Computed values

| Formula | Symmetry | System | Functional | Remark | ρλ figure of merit for c-axis transport [10⁻¹⁶ Ω m²] |
|---|---|---|---|---|---|
| InSn | P4/mmm | - | SCAN | - | 8.665 |
| Zr2WV3 | #166 | - | r2SCAN | - | 8.996 |
| LaCo2B2 | #139 | - | PBEsol | - | 10.77 |
| LaZn4 | #139 | on the lattice of LaAu4 | r2SCAN | - | 16.49 |
| Ti4NiZn | P4/mmm | - | r2SCAN | - | 25.82 |
| RuPdP | #129 | on the lattice of CoPdP | PBEsol | - | 14.70 |
| TiZrGe | #139 | on the lattice of TiVGe | PBEsol | - | 17.86 |
| PdAuSn2 | #164 | - | r2SCAN | - | 12.87 |
| Sc2Si | #129 | - | r2SCAN | - | 29.30 |
| TiAg2 | #129 | - | PBEsol | - | 10.04 |
| HfAlS | #129 | on the lattice of HfGaS | PBEsol | - | 55.26 |
| MgCd3 | I4/mmm | - | r2SCAN | - | 8.082 |
| BaAgGe | P4/nmm | - | PBEsol | - | 79.39 |
| RhCu5 | #123 | - | PBEsol | - | 14.23 |
| ScInC | R-3m | - | PBEsol | doubtful: the cells may differ in a second way, such as a distortion that only some of them made, so their differences needn't come from the stated change | 18.44 |
| Zr4CN | #119 | on the lattice of Ti4CN | PBEsol | - | 15.55 |
| NbNiGe | #186 | on the lattice of ZrNiGe | PBEsol | - | 9.409 |
| Ca2Pd3Si | #166 | - | r2SCAN | - | 14.86 |
| Zr3Te | P4/mmm | - | PBEsol | - | 8.657 |
| Mg2Zr3Cu | #123 | - | PBEsol | - | 32.40 |
| WAg5 | #155 | - | PBEsol | doubtful: the cells may be in different spin or electronic states, so their differences needn't come from the stated change | 9.569 |
| HfTiSi | #129 | - | r2SCAN | - | 21.86 |
| CaPtP | I41md | - | r2SCAN | - | 26.03 |
| Y3Rh2Ag | #123 | on the lattice of Sc3Rh2Ag | PBEsol | - | 16.38 |
| RuIrNiAl3 | #156 | on the lattice of RuCoNiAl3 | PBEsol | - | 14.41 |
| ZrInSi2 | #123 | - | PBEsol | - | 8.024 |
| ScTaTi2P2 | I4mm | - | r2SCAN | - | 113.0 |
| SrMg3Pd2 | P6/mmm | - | r2SCAN | - | 9.116 |
| Zr2NbC2N | #139 | - | r2SCAN | - | 9.120 |
| TiBC | #194 | on the lattice of ScBC | r²SCAN+D3(BJ)-ATM | - | 5.867 |
| ScMgAu2 | #123 | - | r2SCAN | - | 8.036 |
| ScNbGe | #129 | - | r2SCAN | - | 10.69 |